Within binary-encounter-Bethe (BEB) theory on Hartree-Fock orbitals with an ωB97M-V threshold, gaseous InCl2(iPr-amd) (name: dichloro(N,N'-diisopropylacetamidinato)indium) (remark: not checked against measurements) is found to have a σ_ion (total, electron impact, 10 eV) of 0.289 Å², a σ_ion (total, electron impact, 12 eV) of 0.762 Å², a σ_ion (total, electron impact, 15 eV) of 3.44 Å², a σ_ion (total, electron impact, 20 eV) of 10.4 Å², a σ_ion (total, electron impact, 30 eV) of 20.8 Å² and a σ_ion (total, electron impact, 50 eV) of 30.1 Å². An O atom (bonded to 1 In and 2 Zn; to 2 In and 2 Zn without the defect; 3.00 Å from the defect) at an O vacancy holding one H (charge -1; as H on metal; the missing O was bonded to 4 Zn; nearest metals Zn at 1.7 Å, Zn at 1.7 Å, Zn at 1.9 Å, Zn at 2.3 Å and Zn at 3.2 Å) in a-In-Zn-O (cation ratio In:Zn = 1:2) was studied in DFT (r2SCAN) (remark: such values missed their lab check; a learned potential made the glass; it may ionize in a larger cell; metals trap two of the electrons, and in HSE06 such forms are almost never as stable as charge +1), where its oxygen-17 quadrupolar coupling C_Q equals -2.53 MHz and its quadrupolar asymmetry parameter η_Q equals 0.53. Within DFT (r2SCAN), the V_Rh–He complex in RhSi (Pnma, no. 62) (He coordination: 6 Si + 4 Rh) (remark: not checked against measurements) is found to have a binding energy of interstitial helium to the vacancy excluding ZPE (positive for attraction) of 2.23 eV and an E_b of interstitial He to the vacancy (with ZPE, E_b > 0 for attraction) of 2.26 eV. Within optB86b-vdW on r²SCAN geometries, bismuth diffusing by the vacancy mechanism in Ru2Al3 (I4/mmm, no. 139) (at an Al lattice site with a paired Al vacancy, rich limits bounded by the pure elements or by spontaneously forming vacancies, no competing compounds included) (remark: the same calculation in r2SCAN missed its lab check; an upper bound; diffusion in real samples may be far faster) is found to have an E_a for diffusion, equilibrium c_v, Ru-rich of 2.78 eV and an E_a for diffusion, equilibrium c_v, Al-rich of 3.89 eV. Within r²SCAN+rVV10, a bilayer of GaSe-type Ga2SSe (Se-Ga-Ga-S from the bottom) on ZrS2 in AbC CaaC stacking (stacking sequence read from the bottom up, capital letters denote anions, lattice-matched by strain) (remark: not checked against measurements) is found to have an energy relative to AbC AbbA stacking of 69.59 meV per unit cell, an interlayer separation measured between the facing planes of atoms of 3.725 Å and a potential step ΔV (upper minus lower vacuum) of -84.8 mV. the equilibrium [Ta(HPO4)(OH)4(H2O)]⁻ + H3PO4 ⇌ [Ta(HPO4)(H2PO4)(OH)3]⁻ + 2 H2O in aqueous solution (ligand, in any protonation state: phosphate) was studied in ωB97M-V/SMD//B3LYP-D4 with no outer waters (remark: not checked against measurements, and ωB97M-V/SMD's mean absolute error on binding constants is 9.3 log units), where its log K_eq at 25 °C equals 8.6 and its standard Gibbs free energy of reaction at 25 °C equals -49.0 kJ mol⁻¹. An O atom (bonded to 3 Ga; 2.85 Å from the defect) at an O vacancy holding one H (charge -1; as H on metal; the missing O was bonded to 2 Ga and 1 Zn; nearest metals Ga at 1.7 Å, Zn at 2.0 Å, Ga at 2.5 Å, Zn at 3.0 Å and Ga at 3.1 Å) in a-Ga-Zn-O (cation ratio Ga:Zn = 2:1) was studied in LAK on r²SCAN geometries (remark: such values missed their lab check; a learned potential made the glass; metals trap two of the electrons), where its oxygen-17 quadrupolar coupling C_Q equals 4.78 MHz. Co_i in amorphous Si4O5N2 (in the +2 charge state, mean over the most stable site of each cell) was studied in DFT (r2SCAN) (remark: a learned potential made the glass), where its Q_B(Co) equals 1.17 e and its total spin moment M_tot equals 3 μB. Within hybrid DFT (HSE06), a vanadium-for-silicon substitution neighboring a sulfur-for-carbon substitution in 4H-SiC (ground-state configuration in each charge state) (remark: not checked against measurements) is found to have a charge-state transition level (+1/+2) referenced to the VBM of 1.00 eV, a shift per unit pressure of the (+2/+1) defect level measured from the valence band edge, E_T − E_V of 11 meV/GPa and a linear pressure coefficient of E_CBM − ε(+2/+1) of -8 meV/GPa. Within DFT (LDA), tetragonal (P42/nmc) HfO2 with Li on 6.25% of the cation sites and compensating vacancies on 4.69% of the O sites (stress-free, one quasi-random Hf30Li2O61 cell) (remark: not checked against measurements; the tetragonal cell is distorted, and is tetragonal only on average) is found to have a calculated VBM–CBM gap (counting any defect levels) of 4.11 eV. Within transition-state theory with Eckart tunneling on PW6B95-D3(BJ)//ωB97X-D3(BJ), WO(NH2)2Cl2 + NH3 → WO(NH2)3Cl + HCl (gas-phase protonolysis) (remark: the same calculation in ωB97M-V missed its lab check on rates) is found to have a log10 k at 100 °C (high-pressure limit, k in cm³ molecule⁻¹ s⁻¹) of -19.4, a log10 k at 200 °C (high-pressure limit, k in cm³ molecule⁻¹ s⁻¹) of -18.2, a log10 k at 300 °C (high-pressure limit, k in cm³ molecule⁻¹ s⁻¹) of -17.3 and a log10 k at 400 °C (high-pressure limit, k in cm³ molecule⁻¹ s⁻¹) of -16.7. a 4-layer stack of BN in Ab Bc Ca Bc stacking (sites lettered from the bottom, anions in capitals) was studied in rev-vdW-DF2 (remark: not checked against measurements; this method probably binds layers somewhat too strongly), where its layer-layer binding energy per vdW interface equals 21.13 meV/Å^2.